Calculated properties

DFT-r2SCAN run on LaCmO2Cl2 (P4mm) finished: mean Bader basin volume (La) = 18.7 Å³, mean Bader basin volume (Cm) = 18.0 Å³, mean Bader basin volume (O) = 12.4 Å³, mean Bader basin volume (Cl) = 25.9 Å³
r2SCAN+rVV10 run on C10H8N6Se2Zn (C2/c) finished: mean Bader basin volume (Zn) = 11.6 Å³, mean Bader basin volume (C) = 10.8 Å³, mean Bader basin volume (N) = 16.3 Å³, mean Bader basin volume (H) = 6.5 Å³, mean Bader basin volume (Se) = 38.2 Å³
DFT-r2SCAN run on Ag3Zn (P4/mmm) finished: mean Bader basin volume (Ag) = 17.5 Å³, mean Bader basin volume (Zn) = 13.3 Å³
DFT-r2SCAN run on Mo2RhB2 (Immm) finished: mean Bader basin volume (Mo) = 12.8 Å³, mean Bader basin volume (Rh) = 14.3 Å³, mean Bader basin volume (B) = 7.9 Å³
r2SCAN+rVV10 run on TlTaOI4 (C2) finished: mean Bader basin volume (Tl) = 29.4 Å³, mean Bader basin volume (Ta) = 12.5 Å³, mean Bader basin volume (O) = 14.7 Å³, mean Bader basin volume (I) = 41.7 Å³
DFT-r2SCAN run on La8PtZn2 (C2/m) finished: mean Bader basin volume (La) = 30.1 Å³, mean Bader basin volume (Pt) = 35.9 Å³, mean Bader basin volume (Zn) = 31.1 Å³
r2SCAN+rVV10 run on ErPuI6 (R-3) finished: mean Bader basin volume (Er) = 16.4 Å³, mean Bader basin volume (Pu) = 22.9 Å³, mean Bader basin volume (I) = 48.5 Å³
DFT-r2SCAN run on Ca2Pt3Zn (R-3m) finished: mean Bader basin volume (Ca) = 12.9 Å³, mean Bader basin volume (Pt) = 23.6 Å³, mean Bader basin volume (Zn) = 13.5 Å³
DFT-r2SCAN run on Na3Bi2SbS6 (C2/m) finished: mean Bader basin volume (Na) = 9.5 Å³, mean Bader basin volume (Bi) = 21.6 Å³, mean Bader basin volume (Sb) = 20.4 Å³, mean Bader basin volume (S) = 31.7 Å³
r2SCAN+rVV10 run on Mn3CrS8 (R-3m) finished: mean Bader basin volume (Mn) = 8.8 Å³, mean Bader basin volume (Cr) = 9.0 Å³, mean Bader basin volume (S) = 23.0 Å³
r2SCAN+rVV10 run on LaYO2Br2 (P4mm) finished: mean Bader basin volume (La) = 18.9 Å³, mean Bader basin volume (Y) = 14.1 Å³, mean Bader basin volume (O) = 12.7 Å³, mean Bader basin volume (Br) = 33.0 Å³
r2SCAN+U run on Ca5Co2Nb4O18 (Pc) finished: mean Bader basin volume (Ca) = 11.3 Å³, mean Bader basin volume (Co) = 7.2 Å³, mean Bader basin volume (Nb) = 8.8 Å³, mean Bader basin volume (O) = 12.8 Å³